WO₃ [P2₁/c, monoclinic], N on the O site, site 4e (2 × W, mean bond length 1.97 Å) by DD-RSH-CAM (remark: this method missed its lab check) → lower limit of the stable charge states -1 e
rhombohedral Sb₂Te₃, Re on the Sb site by DD-RSH-CAM (remark: this method missed its lab check) → lower limit of the stable charge states 0.00 e
zircon-type ZrSiO₄, W on the Zr site by r2SCAN with HSE06 band edges (remark: the carriers may be the host's own; a charge may not be stable) → lower limit of the stable charge states -1 e
Ge₄Se₃S [P1̄, triclinic], Sn on the Se site, ordered alloy, Wyckoff position 2i, coordinated by 3 Ge at an average distance of 2.57 Å by HSE06 hybrid DFT (remark: a further charge may be stable; a lower state may be missing) → lower limit of the stable charge states -2 e